DFT results

## ClF3 on mono-H-terminated Ge(100)-(2×1), both dimer atoms carrying one H each, molecular adsorbate, areal density 0.78 nm⁻²
HSE06-D3//r2SCAN+rVV10 results
remark: not checked against measurements; at best metastable, as a reacted form is lower in r2SCAN+rVV10
adsorption energy E_ads (negative = exothermic): -0.25 eV

## WCl5/W(110), clean surface, molecular adsorbate, areal density 0.88 nm⁻²
r2SCAN+rVV10 results
remark: at best metastable, as a reacted form is lower in r2SCAN+rVV10
deformation energy of the substrate: 0.38 eV
adsorbate deformation energy: 2.95 eV
interaction energy of the strained adsorbate and surface in the distortion/interaction analysis: -9.17 eV
adsorption energy contribution from nonlocal vdW correlation: -0.94 eV
ZPE change on adsorption: 0.01 eV
highest harmonic vibrational frequency of the adsorbate: 319 cm-1

## bare (001) face of silicon in its (2×1) phase, reaction AsH2C(CH3)3(g) → AsHC(CH3)3* + H* (dissociative adsorption) at facing atoms of two dimer rows (bare Si and bare Si), 2.36 nm² supercell
rev-vdW-DF2//r2SCAN+rVV10 results
remark: not checked against measurements; a state with two lone dangling bonds may have a lower, spin-polarized form
reaction energy ΔEr with respect to the isolated reactants: -2.09 eV

## gaseous BCl2(OSiMe3), name: dichloro(trimethylsiloxy)borane
PBE0-D3(BJ)//ωB97X-D3(BJ) results
remark: not checked against measurements; the ion is at best metastable; a dipole-bound anion wouldn't show in this basis
adiabatic electron affinity (AEA): -0.14 eV

## amorphous In-Ga-Zn oxide (In:Ga:Zn = 2:3:1), Zn atom (bonded to 3 O and 1 H; to 4 O without the defect; 2.25 Å from the defect) at an O vacancy holding two H (charge 0; as two H on metals; the missing O was bonded to 2 In, 1 Ga and 1 Zn; nearest metals In at 1.8 Å, Ga at 2.1 Å, Zn at 2.4 Å, In at 2.4 Å and In at 3.4 Å)
LAK on r2SCAN geometries results
remark: such values missed their lab check; a learned potential made the glass
⁶⁷Zn C_Q: 44.5 MHz

## Al-for-Hf substitution at the (100)-plane 180° ferroelectric domain wall in o-phase (Pca2_1) Hf0.5Zr0.5O2, tetragonal pattern preserved, polar layers aligned, layered cation ordering alternating along c, charge state -1, defect at (0, 0, 0) in the nonpolar parent cell, one defect per 51 Å² of wall area, wall motion with O remaining inside its cation tetrahedron
PBEsol on r2SCAN+rVV10 geometries results
remark: not checked against measurements; the fixed cell favours places midway through a step; depends on the cell's width; uncorrected for its images' field, which can attract the wall
Eb (wall step through the defect, easier direction): 0.106 eV
activation energy of the single wall step that crosses the defect, taken in the harder direction: 0.109 eV
ΔE_barrier for the DW to pass the defect, overall, easier direction: 0.310 eV
overall activation energy for the domain wall to cross the defect, harder direction: 0.340 eV

## Zr2Sb (No. 139), at the r2SCAN equilibrium geometry
hybrid DFT (HSE06) results
(ρ₀λ)_a, constant mean free path: 14.4 ×10⁻¹⁶ Ω m²
(ρ₀λ)_c, constant mean free path: 33.7 ×10⁻¹⁶ Ω m²
resistivity-mean free path product ρλ in the constant-λ approximation (from the orientationally averaged conductivity): 17.8 ×10⁻¹⁶ Ω m²

## amorphous InGaZnO4 quenched at 270 K/ps, Ga atom (neighbours O at 1.82, 1.86, 1.89 and 1.93 Å; nearest metal Zn at 3.27 Å; 2.43 Å from the defect) at interstitial H (charge +1; as a hydroxyl; nearest metals Ga at 2.4 Å, In at 2.6 Å, In at 2.8 Å, Zn at 2.9 Å and Ga at 3.1 Å)
DFT (r2SCAN) results
remark: such values missed their lab check; a learned potential made the glass
NQCC C_Q for Ga-71: 16.5 MHz
asymmetry ηQ of the quadrupole coupling tensor: 0.15

## Co (cobalt) (No. 194), loosely packed step along the [1-100] direction on the (0001) facet, unreconstructed monolayer-high steps modeled by a (11-28) vicinal slab with 4.9 Å terraces, mean value for the two steps that alternate
RPBE on rescaled PBEsol geometries results
remark: the same calculation in r2SCAN+rVV10 missed its lab check
formation energy per step-edge period: 738 meV
step formation energy β per unit length: 169.4 meV/Å

## Cd2PtBa (No. 63), r²SCAN geometry, a < c < b setting
hybrid DFT (HSE06) results
⟨vF⟩: 6.87 ×10⁵ m/s

## cleavage of BH* to B* + H* on Ir(211) with a preadsorbed F adlayer of areal density 14.6 nm⁻², surface cell area 1.09 nm²
harmonic transition-state theory on optB88-vdW//rev-vdW-DF2 results
remark: the same calculation in rev-vdW-DF2 missed its lab check on clean surfaces' barriers; the layer rearranges into a higher form than its reference, and a lower one may exist; an adsorbed state may be short-lived; the layer has a lower arrangement that the search missed; the layer rearranges into a lower form than its reference; the products may have a lower form, or attract
log10 kb (s⁻¹ per site, unit coverages) at 300 °C: 13.1

## GaN (gallium(III) nitride), gallium monovacancy (V_Ga), charge -2, spin 1/2, about Cs symmetry, nucleus: Ga with 4 N at 1.85 to 1.98 Å, 3.86 Å from the atom with the most spin, mean of 2 alike
hybrid DFT (HSE06) results
remark: the isotropic part lacks core polarization
isotropic hyperfine parameter a(⁶⁹Ga): -4.45 MHz
axial hyperfine coupling constant b of ⁶⁹Ga (with A∥ = a + 2b): 0.29 MHz

## a-InGaO (In:Ga = 1:1), O atom (bonded to 2 In and 1 Ga; 3.55 Å from the defect) at interstitial H (charge +1; as a hydroxyl; nearest metals In at 2.6 Å, Ga at 2.8 Å, In at 2.8 Å, Ga at 3.0 Å and Ga at 3.0 Å)
DFT (r2SCAN) results
remark: such values missed their lab check; a learned potential made the glass
¹⁷O QCC (C_Q): 5.02 MHz
asymmetry ηQ of the quadrupole coupling tensor: 0.44

## bare Ru(0001) slab, Mo atom (in F5Mo; bonded to 5 F, and to Ru of the surface) of the adsorbed product of the step MoF6 → MoF5* + F*, at a coverage of 0.99/nm²
r2SCAN on r2SCAN+rVV10 geometries results
remark: the product may have lower forms
Bader effective charge of molybdenum in the ground state: 2.12 e
Bader atomic charge q(Mo) in the core-hole final state, hole charge counted: 1.73 e
number of electrons gained by the adsorbate on core-hole formation from Bader analysis, which overestimates the charge transfer: 1.20

## alpha-cristobalite SiO2 (101) surface, single silanol coverage 4.9 /nm², reaction O-H* + SiMe3(OMe) → O-SiMe2(OMe)* + CH4 (first ligand exchange), 1.63 nm² surface cell
transition-state theory on rev-vdW-DF2//r2SCAN+rVV10 results
remark: r2SCAN+rVV10 missed its lab check on barriers
log10 of the surface reaction rate constant in s⁻¹, starting from the adsorbed state, at 100 °C: -12.6
log10 of the surface reaction rate constant in s⁻¹, starting from the adsorbed state, at 200 °C: -7.4
log10 of the surface reaction rate constant in s⁻¹, starting from the adsorbed state, at 300 °C: -4.1
log10 of the surface reaction rate constant in s⁻¹, starting from the adsorbed state, at 400 °C: -1.7

## perovskite SrTiO3 with 1 Ga for Ti and 1 interstitial H in 4 formula units, lowest arrangement found, stress-free, space group Pm, pseudocubic axes a ≤ b ≤ c, single domain at 0 K and fixed strain
DFT (LDA) results
remark: the same calculation in r2SCAN+rVV10 missed its lab check; functionals disagree over twofold along one direction; the cell is polar, so this may be a frozen ferroelectric's response; omits the quantum motion that keeps real SrTiO3 non-polar
smallest principal static dielectric constant εs,min: 53.8
intermediate principal static relative permittivity: 94.2
highest principal value of the static permittivity tensor: 110

## rhombohedral molybdenum disulphide, phosphorus in an interstitial position (P_i)
r2SCAN+rVV10 results
remark: this charge state isn't settled
minimum P–S interatomic distance in charge state 0: 1.92 Å
minimum P–S interatomic distance in charge state -1: 1.89 Å

## aqueous [MnF3(H2O)3]⁻ ion, distorted octahedral, sextet
B3LYP-D4/C-PCM with no outer waters results
highest harmonic vibrational frequency: 3813 cm-1

## gas-phase reaction MoCp2Cl2 → MoCpCl2 + Cp
ωB97M-V//PBE0-D3(BJ) results
remark: not checked against measurements; unsure, as CCSD(T) disagrees
enthalpy change for the reaction at 298 K: 253.6 kJ mol⁻¹

## gaseous TaMeCl⁻, triplet, anion of: chloro(methyl)tantalum
ωB97M-V//ωB97X-D3(BJ) results
remark: the singlet is spin-contaminated, so the true gap is probably about twice this; a ground state's spin is unsure
ΔE_elec(singlet − triplet): 0.32 eV

## hydroxylated monoclinic HfO2(-111), with 2.3 terminal OH and 2.3 bridging OH per nm², surface O atom (bonded to Hf, and to Hf of the adsorbate; level with the adsorbate-free surface's top heavy atom) beside the adsorbed product of the step O-H* + O-HfBr3* → (O)2HfBr2* + HBr (earlier: HfBr4 binds at O-H and loses Br as HBr), coverage 0.76 per nm²
r2SCAN ΔSCF on r2SCAN+rVV10 geometries results
remark: its lab check passed, but had no case like this; the product may have lower forms
EB(O 1s) (adsorbate-free surface E_vac = 0, calibrated to one experimental line): 534.62 eV
O 1s core-level shift with respect to the substrate line: -0.58 eV
ΔBE_initial(O 1s) vs. substrate peak: -0.63 eV
final-state contribution to the O 1s core-level shift relative to the substrate peak: 0.05 eV

## amorphous In-Ga-Zn-O (In:Ga:Zn = 1:3:6), O atom (neighbours Ga at 1.84 Å (which has 4 O), Ga at 1.88 Å (4 O), Zn at 1.98 Å (4 O); 3.63 Å from the defect) at an O vacancy (charge 0; the missing O was bonded to 2 Ga and 1 Zn; nearest metals Ga at 1.3 Å, Ga at 1.3 Å, Zn at 3.0 Å, Zn at 3.0 Å and Zn at 3.5 Å)
LAK on r2SCAN geometries results
remark: such values missed their lab check; a learned potential made the glass; includes a lasting rearrangement of the glass
¹⁷O QCC (C_Q): 5.33 MHz
asymmetry ηQ of the quadrupole coupling tensor: 0.67

## Bi-doped monoclinic HfO2 (P21/c) with Bi on 6.25% of cation sites and charge-compensating vacancies on 1.56% of O sites, unstressed, disorder represented by a single Hf30Bi2O63 quasirandom cell
r2SCAN+rVV10 results
mean BEC of Bi: 4.52 e
mean BEC of Hf: 5.15 e
mean BEC of O: -2.59 e

## NH3-assisted hydrolysis of the Sn–O bond in the SnO2 cluster model Sn(OH)3-OSn(OH)3 in aqueous solution, reactants plus 3 explicit H2O, etchant conc. 1 M, hydrolysis route
ωB97M-V/SMD//B3LYP-D4 results
remark: this method missed its lab check; the change with temperature is unreliable; the metal has fewer neighbors than in many solids, so may react far more easily than its film; the metal may hold too few waters; ωB97M-V's barriers on metals are below measured ones; forms with a further bridge, which can be much lower, were left out
free energy of activation ΔG_act (80 °C, max. rise from reactants or any prior minimum): 41.9 kJ mol⁻¹
log10(k_Eyring/s⁻¹) per bond at 80 °C with 1 mol/L etchant: 6.7

## free-standing (001) slab of monoclinic (P21/c) HfO2 with 6 cation layers, 2×1 cell, bare, doped with 1 Ti for Hf per 53 Å² cell, dopants in the outermost cation layer
LDA on r2SCAN+rVV10 geometries results
remark: the same calculation in r2SCAN+rVV10 missed its lab check
E_seg (vs. middle of the film, negative = favorable): -0.600 eV per Ti

## adsorbate-free TiN(100), ordered monolayer of the amine C6H7N (R-NH2 → RNH2*, R = phenyl), 3.2 molecules/nm², 2 per cell
rev-vdW-DF2 results
remark: this kind of calculation missed its lab check; such changes were mostly too negative
WF shift vs. uncoated substrate: -0.83 eV

## cyclo[CCHCHCHCH]* → CHCHCHCCH* on Cu(111)
harmonic transition-state theory on r2SCAN+rVV10//rev-vdW-DF2 results
remark: the same calculation in rev-vdW-DF2 missed its lab check on barriers
log10 kf(200 °C) in s⁻¹: -4.3
log10 kf(300 °C) in s⁻¹: -1.3
log10 kf(400 °C) in s⁻¹: 0.9
log₁₀ of the backward rate constant kb (s⁻¹) at 300 °C: 3.7

## an isolated pair of neutral C and Au atoms, lowest electronic state found, spin-unrestricted
scalar-relativistic Hartree-Fock results
remark: unlike r2SCAN's
excess of α over β electrons at an interatomic distance of 1.6 Å: 3

## gaseous SnH(OMe)⁻, doublet, anion of: hydrido(methoxo)tin
ωB97X-D3(BJ) results
Hirshfeld charge q(Sn): -0.33 e
Hirshfeld charge on the terminal H atom bonded to the central Sn: -0.20 e
Hirshfeld charge of the OMe group: -0.47 e
Hirshfeld spin population ρ_spin(Sn): 0.90
spin population (Hirshfeld) of the terminal hydrogen attached to the central tin: 0.03
Hirshfeld ρ_spin(OCH₃): 0.08

## F-doped asymmetric Σ75 (3 -4 0)/(2 -11 10) grain boundary (52.2°) in CsCl-type RuAl, lowest arrangement found, 3.0 solute atoms per nm²
LAK + Landauer transport results
remark: the same calculation in r2SCAN missed its lab check on pure metals' clean boundaries; the solute changed the boundary's structure; without spin, though a magnetic state lies lower
ΔγGB (specific resistance change from the clean GB): 0.82 fΩ m²
specific resistance: 2.23 fΩ m²
mean probability of electron backscattering into the (3 -4 0) grain for incidence from that grain: 75.1 %
mean probability of electron backscattering into the (2 -11 10) grain for incidence from that grain: 75.2 %
Landauer G/A: 0.3369 ×10¹⁵ S/m²

## gaseous NHiPr, name: isopropylaminyl radical
PBE0-D3(BJ)//ωB97X-D3(BJ) results
remark: not checked against measurements
vertical ionization energy: 9.87 eV
IP_ad (cation rearranges during geometry optimization): 4.84 eV
vertical electron affinity: 0.43 eV
anion VDE: 0.63 eV

## dissociation of gaseous COBr⁺ into CBr and O⁺
ωB97M-V//ωB97X-D3(BJ) results
remark: not checked against measurements; unsure, as CCSD(T) disagrees
0 K dissociation energy: 13.12 eV